Simulation summary

Task: estimate the r2SCAN+rVV10 result for one HF molecule in glassy GeSe2 (at one cell's lowest site, centred 3.08 Å from the nearest atom of the undisturbed glass, closest contact H to Se 2.29 Å, at rest) (remark: a learned potential made the glass).
Answer: net AIM charge on the molecule -0.09 e, bond distance within the molecule 0.954 Å, max. glass-atom displacement 0.11 Å and distortion energy of the glass matrix 0.03 eV

Task: estimate the r2SCAN+rVV10 result for one N2 molecule in glassy As2Se3 (at one cell's lowest site, centred 2.93 Å from the nearest atom of the undisturbed glass, closest contact N to Se 3.33 Å, at rest) (remark: a learned potential made the glass).
Answer: net AIM charge on the molecule -0.04 e, bond distance within the molecule 1.113 Å, max. glass-atom displacement 2.71 Å, distortion energy of the glass matrix 0.11 eV and strain energy still stored in the matrix after removal of the gas species 0.07 eV

Task: estimate the r2SCAN+rVV10 result for one triplet O2 molecule in amorphous SiOₓ with x = 1.5 (modelled as Si44O66) (at one cell's bottleneck, in a ring of 7 Si and 5 O atoms, centred 2.14 Å from the nearest atom of the undisturbed glass, closest contact O to O 2.55 Å, at the transition state) (remark: the glass is a bond-switching model; the search can miss sites where the gas takes an electron or reacts).
Answer: net AIM charge on the molecule -0.05 e, fraction of the gas-phase spin moment remaining localized on the molecule 0.98, bond distance within the molecule 1.227 Å, max. glass-atom displacement 0.38 Å and distortion energy of the glass matrix 0.27 eV

Task: estimate the r2SCAN+rVV10 result for one H2 molecule in glassy GeSe (at one cell's bottleneck, in a ring of 9 Ge and 4 Se atoms, centred 1.89 Å from the nearest atom of the undisturbed glass, closest contact H to Ge 2.56 Å, at the transition state) (remark: a learned potential made the glass; a lower path may be missing).
Answer: net AIM charge on the molecule -0.05 e, bond distance within the molecule 0.748 Å, max. glass-atom displacement 0.70 Å and distortion energy of the glass matrix 0.38 eV

Task: estimate the r2SCAN+rVV10 result for one N2 molecule in glassy Na2Si2O5 (at one cell's lowest site, centred 1.07 Å from the nearest atom of the undisturbed glass, closest contact N to Na 2.51 Å, at rest) (remark: a learned potential made the glass; bonds of the glass change).
Answer: net AIM charge on the molecule -0.08 e, bond distance within the molecule 1.113 Å, max. glass-atom displacement 2.49 Å, distortion energy of the glass matrix 0.22 eV and strain energy still stored in the matrix after removal of the gas species 0.04 eV